Calculated properties

When N-terminated ε-TaN(10$\bar{1}$1) with one Ta atom 0.6 Å below the surface replaced by Al is calculated with rev-vdW-DF2, the height of Al above the clean surface's top atoms is -0.73 Å, the displacement of Al from the lattice site is 0.19 Å, the distance from Al to the nearest N is 1.90 Å, the distance from Al to the nearest Ta is 2.69 Å, the Bader charge of Al is 2.22 e and the largest displacement of a host atom is 0.18 Å.

When a Si vacancy near the interface of nitrided SiO2 on the polar faces of 4H-SiC (3.2 Å into the 4H-SiC from interface 1, the Si face, (0001), of 4H-SiC against nitrided SiO2, at a site bonded to 4 C) is calculated with HISS (remark: one site in one model; the same calculation in HSE06 missed its lab check), the transition level above valence band of 4H-SiC (-2/-3) is 3.15 eV.

When SiH2(NEt2)2 adsorbed on hydroxylated β-Ga2O3(010), with 5.8 terminal OH and 5.8 bridging OH per nm² (coverage 0.49 per nm², reacted: split into SiC8H21N2 (on O) and H (on Ga), 1 Si-H bond opened) is calculated with HSE06-D3//r2SCAN+rVV10 (remark: not checked against measurements; other products may be lower), the reactive adsorption energy from the gas (negative if exothermic) is -1.37 eV.

When an O atom (bonded to 1 Ga and 3 Zn; 2.90 Å from the defect) at interstitial H (charge -1; as a hydroxyl; nearest metals Zn at 2.4 Å, Zn at 2.4 Å, Ga at 2.5 Å, Zn at 2.9 Å and Zn at 3.1 Å) in amorphous oxide of Ga and Zn in the atomic ratio 1:2 is calculated with HSE06 on r2SCAN geometries (remark: such values missed their lab check; a learned potential made the glass; metals trap two of the electrons, and in HSE06 such forms are almost never as stable as charge +1; includes a lasting rearrangement of the glass; the sign means little, as η is near 1), the quadrupole coupling C_Q of ¹⁷O is -3.21 MHz.

When the ligand transfer F* + Ga(CH3)3 → CH3* + GaF(CH3)2, which hands CH3 to a top Al atom (originally bonded to 4 F and 2 O) on amorphous AlOF (1.39 nm² cell) is calculated with rev-vdW-DF2//r2SCAN+rVV10 (remark: r2SCAN+rVV10 missed its lab check on barriers; a higher saddle may lie on the way; a lower path may exist; a more strongly bound state lies off this path; one site of one small amorphous model; the barrier may be largely the molecule's release from another site; the ligand ends on another atom; the starting site has a lower form), the overall barrier (largest rise from any state to a later one, desorption included) is 1.48 eV.

When an O atom (bonded to 3 In and 1 Zn; 2.99 Å from the defect) at an O vacancy (charge +2; the missing O was bonded to 2 In and 2 Zn; nearest metals In at 2.1 Å, Zn at 2.4 Å, In at 2.5 Å, Zn at 2.7 Å and Zn at 2.9 Å) in amorphous mixed oxide of indium, gallium and zinc in the atomic proportions 5:1:3 is calculated with LAK on r2SCAN geometries (remark: such values missed their lab check; a learned potential made the glass; includes a lasting rearrangement of the glass), the quadrupole coupling C_Q of ¹⁷O is -1.78 MHz.

We ran a mean-field microkinetic model on optB88-vdW//rev-vdW-DF2 (worse than guessing on published processes) on the [Cu(Me-amd)]2 + SiH$_{4}$ thermal ALD process for Cu on Cu(111) (doses: 10 Pa for 2 s then 100 Pa for 10 s, with 5 s purges, Me-amd: N,N'-dimethylacetamidinate) (remark: this model missed its lab check; the precursor already loosens a ligand as it lands; the model has no sink for the precursor's carbon, so any that stays limits growth; unlimited, CVD-like growth from an endless supply of gas, with solid Si favoured; not yet steady) and found that its net Cu growth per cycle (200 °C) is 30 atoms/nm².

When an extra Li atom in amorphous GeS2 (charge +1, Fermi level at mid-gap, mean over cells' lowest sites) is calculated with DFT-r2SCAN (remark: not checked against measurements; a learned potential made the glass; the guest binds to a flaw of the glass in some cells; the glass settled further in some cells), the solution energy (against bulk Li) is -1.76 eV and the solution energy (against a free Li atom) is -3.33 eV.

We ran DFT-HSE06 on a Sn$_\text{C}$-N$_\text{C}$ pair in cubic diamond (C) (charge 0, spin 1/2, about Cs symmetry, nucleus: C with 3 C at 1.49 to 1.50 Å, with the most spin) and found that its principal ¹³C hyperfine value (smallest in size) is 108 MHz, its principal ¹³C hyperfine value (middle in size) is 109 MHz, its principal ¹³C hyperfine value (largest in size) is 308 MHz and its core-polarization part of the isotropic ¹³C hyperfine coupling is -79.5 MHz.

We ran HSE06 on r2SCAN geometries on an O atom (bonded to 3 In at 2.07 to 2.11 Å) in amorphous In-Ga oxide (In:Ga = 1:1) (defect-free, quenched sample 7) (remark: such values missed their lab check; a learned potential made the glass) and found that its quadrupole coupling C_Q of ¹⁷O is 4.49 MHz.

When a single Mn atom adsorbed on the Ru(0001) surface at a biaxial tensile strain of 3% is calculated with RPBE (remark: not checked against measurements), the hopping diffusion barrier in the easiest direction is 0.193 eV.

We ran r2SCAN+rVV10 on the reaction O-H* + SiH2(NEt2)2 → O-SiH2(NEt2)* + HNEt2 (first ligand exchange) on chlorinated α-Al$_{2}$O$_{3}$(0001) (terminal Cl: 5.1 per nm², bridging OH: 5.1 per nm²) (lateral cell area of 1.37 nm²) and found that its zero-point correction to the activation barrier (from an intermediate) is -0.05 eV, its zero-point correction to the transition-state energy (relative to the separated reactants) is -0.10 eV, its zero-point correction to the adsorption energy before reaction is 0.00 eV and its zero-point correction to the reaction energy (from the separated reactants to the separated products) is 0.01 eV.